First-principles data

At the r2SCAN level, MgPdSrZn₂ (space group Imm2) shows a shear modulus of elasticity of 20.2 GPa, a Young modulus of 54.0 GPa, a lateral contraction ratio ν of 0.33, a crystallographic density D_x of 5.44 g/cm3, a bulk modulus under hydrostatic loading of 53.6 GPa and a universal anisotropy of 0.43.

At the r2SCAN level, CuNiSSe (space group R3m) shows a shear modulus of elasticity of 17.5 GPa, a Young modulus of 48.7 GPa, a lateral contraction ratio ν of 0.39, a crystallographic density D_x of 5.33 g/cm3, a bulk modulus under hydrostatic loading of 76.5 GPa and a universal anisotropy of 0.66.

According to r2SCAN, Mn₃Ni₂Pt₃ (space group Immm) has a shear modulus of elasticity of 85.3 GPa, a Young modulus of 222 GPa, a lateral contraction ratio ν of 0.30, a crystallographic density D_x of 13.2 g/cm3, a bulk modulus under hydrostatic loading of 187 GPa and a universal anisotropy of 0.63.

According to r2SCAN+rVV10, C₉H₁₆DyNaO₉ (space group P-1) has a shear modulus of elasticity of 8.0 GPa, a Young modulus of 20.1 GPa, a lateral contraction ratio ν of 0.25, a crystallographic density D_x of 2.26 g/cm3, a bulk modulus under hydrostatic loading of 10.5 GPa and a universal anisotropy of 3.7.

At the r2SCAN level, Ga₃Mg₂Rh₂ (space group C2/m) shows a shear modulus of elasticity of 42.6 GPa, a Young modulus of 111 GPa, a lateral contraction ratio ν of 0.31, a crystallographic density D_x of 6.63 g/cm3, a bulk modulus under hydrostatic loading of 91.4 GPa and a universal anisotropy of 1.4.

At the r2SCAN level, SrIr3Ga2 (space group P6/mmm) shows a shear modulus of elasticity of 82.9 GPa, a Young modulus of 213 GPa, a lateral contraction ratio ν of 0.29, a crystallographic density D_x of 12.6 g/cm3, a bulk modulus under hydrostatic loading of 164 GPa and a universal anisotropy of 0.04.

According to r2SCAN, C₂Nb₄PZn (space group P-6m2) has a shear modulus of elasticity of 123 GPa, a Young modulus of 303 GPa, a lateral contraction ratio ν of 0.23, a crystallographic density D_x of 7.23 g/cm3, a bulk modulus under hydrostatic loading of 187 GPa and a universal anisotropy of 0.10.

According to r2SCAN, B₁₂SrY (space group P4/mmm) has a shear modulus of elasticity of 108 GPa, a Young modulus of 266 GPa, a lateral contraction ratio ν of 0.23, a crystallographic density D_x of 3.60 g/cm3, a bulk modulus under hydrostatic loading of 167 GPa and a universal anisotropy of 2.2.

At the r2SCAN level, C₄Cl₂K₂N₄Pt (space group P2₁/c) shows a shear modulus of elasticity of 7.4 GPa, a Young modulus of 19.0 GPa, a lateral contraction ratio ν of 0.28, a crystallographic density D_x of 2.84 g/cm3, a bulk modulus under hydrostatic loading of 13.0 GPa and a universal anisotropy of 1.2.

According to r2SCAN, Co₂IrMo (space group Cmcm) has a shear modulus of elasticity of 137 GPa, a Young modulus of 351 GPa, a lateral contraction ratio ν of 0.28, a crystallographic density D_x of 13.4 g/cm3, a bulk modulus under hydrostatic loading of 266 GPa and a universal anisotropy of 0.17.

According to r2SCAN, Au₃Ge₄Sr₂Zn (space group P-4m2) has a shear modulus of elasticity of 24.6 GPa, a Young modulus of 66.7 GPa, a lateral contraction ratio ν of 0.36, a crystallographic density D_x of 8.80 g/cm3, a bulk modulus under hydrostatic loading of 77.1 GPa and a universal anisotropy of 0.21.

According to r2SCAN+rVV10, BaPV (space group P4/nmm) has a shear modulus of elasticity of 13.7 GPa, a Young modulus of 36.1 GPa, a lateral contraction ratio ν of 0.32, a crystallographic density D_x of 4.55 g/cm3, a bulk modulus under hydrostatic loading of 32.4 GPa and a universal anisotropy of 7.9.

According to r2SCAN, GaGeIrRu (space group F-43m) has a shear modulus of elasticity of 78.4 GPa, a Young modulus of 212 GPa, a lateral contraction ratio ν of 0.35, a crystallographic density D_x of 13.1 g/cm3, a bulk modulus under hydrostatic loading of 238 GPa and a universal anisotropy of 0.93.

At the r2SCAN level, Nb₅Ni₄P₄ (space group I4/m) shows a shear modulus of elasticity of 119 GPa, a Young modulus of 303 GPa, a lateral contraction ratio ν of 0.28, a crystallographic density D_x of 7.90 g/cm3, a bulk modulus under hydrostatic loading of 227 GPa and a universal anisotropy of 0.05.

At the r2SCAN level, O₆SrTa₂ (space group P4/mmm) shows a shear modulus of elasticity of 101 GPa, a Young modulus of 263 GPa, a lateral contraction ratio ν of 0.30, a crystallographic density D_x of 7.35 g/cm3, a bulk modulus under hydrostatic loading of 217 GPa and a universal anisotropy of 1.2.

According to r2SCAN, Ga₅Mg₅Pd₂ (space group C2/m) has a shear modulus of elasticity of 35.1 GPa, a Young modulus of 90.5 GPa, a lateral contraction ratio ν of 0.29, a crystallographic density D_x of 5.24 g/cm3, a bulk modulus under hydrostatic loading of 68.9 GPa and a universal anisotropy of 0.86.

At the r2SCAN level, Al₃BaIr₂ (space group Cmcm) shows a shear modulus of elasticity of 52.9 GPa, a Young modulus of 137 GPa, a lateral contraction ratio ν of 0.30, a crystallographic density D_x of 8.46 g/cm3, a bulk modulus under hydrostatic loading of 108 GPa and a universal anisotropy of 0.92.

According to r2SCAN, Fe₄Hf₃Sc (space group R-3m) has a shear modulus of elasticity of 98.0 GPa, a Young modulus of 247 GPa, a lateral contraction ratio ν of 0.26, a crystallographic density D_x of 11.1 g/cm3, a bulk modulus under hydrostatic loading of 171 GPa and a universal anisotropy of 0.31.

According to r2SCAN, Co₂MoNb₃ (space group Fmm2) has a shear modulus of elasticity of 79.5 GPa, a Young modulus of 213 GPa, a lateral contraction ratio ν of 0.34, a crystallographic density D_x of 9.10 g/cm3, a bulk modulus under hydrostatic loading of 226 GPa and a universal anisotropy of 0.29.

According to r2SCAN+rVV10, BaCuNi (space group P2₁/m) has a shear modulus of elasticity of 13.1 GPa, a Young modulus of 33.5 GPa, a lateral contraction ratio ν of 0.28, a crystallographic density D_x of 5.10 g/cm3, a bulk modulus under hydrostatic loading of 20.6 GPa and a universal anisotropy of 7.1.

According to r2SCAN, AmF₈Na₃ (space group I4/mmm) has a shear modulus of elasticity of 24.1 GPa, a Young modulus of 62.3 GPa, a lateral contraction ratio ν of 0.29, a crystallographic density D_x of 4.97 g/cm3, a bulk modulus under hydrostatic loading of 50.4 GPa and a universal anisotropy of 0.86.

According to r2SCAN+rVV10, HoSe₂Tl (space group R-3m) has a shear modulus of elasticity of 27.8 GPa, a Young modulus of 69.6 GPa, a lateral contraction ratio ν of 0.25, a crystallographic density D_x of 7.78 g/cm3, a bulk modulus under hydrostatic loading of 47.2 GPa and a universal anisotropy of 0.79. Experimentally, HoSe2Tl (monoclinic) has a density of 7.4 g/cm³ (X-ray).

According to r2SCAN+U, Lu₃Ni₅O₁₂ (space group Ia-3d) has a shear modulus of elasticity of 70.2 GPa, a Young modulus of 186 GPa, a lateral contraction ratio ν of 0.32, a crystallographic density D_x of 7.63 g/cm3, a bulk modulus under hydrostatic loading of 173 GPa and a universal anisotropy of 0.06.

According to r2SCAN, AuFeV (space group I4mm) has a shear modulus of elasticity of 69.2 GPa, a Young modulus of 179 GPa, a lateral contraction ratio ν of 0.30, a crystallographic density D_x of 11.5 g/cm3, a bulk modulus under hydrostatic loading of 147 GPa and a universal anisotropy of 1.2.

According to r2SCAN, Cr3RhIr4 (space group I4/mmm) has a shear modulus of elasticity of 170 GPa, a Young modulus of 418 GPa, a lateral contraction ratio ν of 0.23, a crystallographic density D_x of 15.6 g/cm3, a bulk modulus under hydrostatic loading of 257 GPa and a universal anisotropy of 0.47.

At the r2SCAN level, Rh₅SnZn₂ (space group I4/mmm) shows a shear modulus of elasticity of 81.6 GPa, a Young modulus of 217 GPa, a lateral contraction ratio ν of 0.33, a crystallographic density D_x of 11.2 g/cm3, a bulk modulus under hydrostatic loading of 208 GPa and a universal anisotropy of 1.6.

At the r2SCAN level, Zr2AlN (space group R-3m) shows a shear modulus of elasticity of 86.1 GPa, a Young modulus of 216 GPa, a lateral contraction ratio ν of 0.25, a crystallographic density D_x of 5.65 g/cm3, a bulk modulus under hydrostatic loading of 145 GPa and a universal anisotropy of 0.93.

According to r2SCAN, CoIr5 (space group P-62m) has a shear modulus of elasticity of 156 GPa, a Young modulus of 406 GPa, a lateral contraction ratio ν of 0.30, a crystallographic density D_x of 20.5 g/cm3, a bulk modulus under hydrostatic loading of 339 GPa and a universal anisotropy of 0.17.

According to r2SCAN+rVV10, Se₂SmTl (space group R-3m) has a shear modulus of elasticity of 25.6 GPa, a Young modulus of 64.5 GPa, a lateral contraction ratio ν of 0.26, a crystallographic density D_x of 7.20 g/cm3, a bulk modulus under hydrostatic loading of 44.4 GPa and a universal anisotropy of 0.88. Experiment gives Se2SmTl (monoclinic) a density of 6.94 g/cm³ (X-ray).

According to r2SCAN, Ti6PtGa5 (space group Immm) has a shear modulus of elasticity of 70.3 GPa, a Young modulus of 179 GPa, a lateral contraction ratio ν of 0.28, a crystallographic density D_x of 7.42 g/cm3, a bulk modulus under hydrostatic loading of 133 GPa and a universal anisotropy of 0.75.

At the r2SCAN level, AlFe₄Sc (space group F-43m) shows a shear modulus of elasticity of 61.0 GPa, a Young modulus of 153 GPa, a lateral contraction ratio ν of 0.25, a crystallographic density D_x of 5.95 g/cm3, a bulk modulus under hydrostatic loading of 102 GPa and a universal anisotropy of 0.78.

At the r2SCAN level, Co₄RhTa (space group F-43m) shows a shear modulus of elasticity of 76.9 GPa, a Young modulus of 208 GPa, a lateral contraction ratio ν of 0.35, a crystallographic density D_x of 11.7 g/cm3, a bulk modulus under hydrostatic loading of 231 GPa and a universal anisotropy of 0.01.